monoclinic Mg4Ca8Sr [C2/m], Hf_{Ca} (14-fold site), 1 in 16 by r²SCAN+SOC → density of states N(E) averaged over approximately EF ± 0.4 eV 1.013 states/eV per atom
Ta3NbMoS10 [Cm], Cl substituting for S (site 7 of 10), 1 in 30 by optB88-vdW (remark: doubtful: the average over energy may be far from the value at the Fermi level itself, and can even change the other way) → density of states N(E) averaged over approximately EF ± 0.4 eV 0.527 states/eV per atom
rhombohedral InRh4Hf3 [R-3m], neutral Hf_{Rh} (8-fold site), 32-atom cell by HSE12 → density of states N(E) averaged over approximately EF ± 0.4 eV 0.458 states/eV per atom
δ-Ni2Al3 [P-3m1], Ge_{Ni}, 1 in 12 by WC → density of states N(E) averaged over approximately EF ± 0.4 eV 0.226 states/eV per atom
orthorhombic Al2CuCo [Cmme] by WC → density of states N(E) averaged over approximately EF ± 0.4 eV 0.166 states/eV per atom
orthorhombic GaZr4C2 [Cmcm] by MS-PBEl → density of states N(E) averaged over approximately EF ± 0.4 eV 0.490 states/eV per atom
hexagonal InZr3Hf3 [P6_3/m], Ti_{Zr}, 1 in 12 by r²SCAN-L → density of states N(E) averaged over approximately EF ± 0.4 eV 1.024 states/eV per atom
rhombohedral CoTiSi4 [R-3m] by HSE06 → density of states N(E) averaged over approximately EF ± 0.4 eV 0.235 states/eV per atom